First-principles data

* surface dissociation step NHNH(ad) → 2 NH(ad) on ruthenium(0001): rev-vdW-DF2 r‡(N–N), breaking bond 1.78 Å, ν_imag of the transition state (magnitude, slab frozen) 627 cm-1, net Bader charge on the adsorbate in the activated complex -0.82 e, ZPE difference between transition state and initial state -0.10 eV
* surface reaction NHN_ads → NH_ads + N_ads on single-crystal Ir(211): rev-vdW-DF2 r‡(N–N), breaking bond 1.77 Å, ν_imag of the transition state (magnitude, slab frozen) 424 cm-1, net Bader charge on the adsorbate in the activated complex -0.95 e, ZPE difference between transition state and initial state -0.04 eV
* breakdown of NH₂NH already adsorbed on molybdenum (110) into NH₂* and NH*: rev-vdW-DF2 r‡(N–N), breaking bond 1.90 Å, ν_imag of the transition state (magnitude, slab frozen) 514 cm-1, net Bader charge on the adsorbate in the activated complex -0.80 e, ZPE difference between transition state and initial state -0.12 eV
* N₂ dissociation (N₂* → 2 N*) on Rh(111) with 4.0 preadsorbed NH per nm², 1.01 nm² cell: rev-vdW-DF2 r‡(N–N), breaking bond 1.68 Å, ν_imag of the transition state (magnitude, slab frozen) 616 cm-1, net Bader charge on the adsorbate in the activated complex -1.05 e, ZPE difference between transition state and initial state -0.09 eV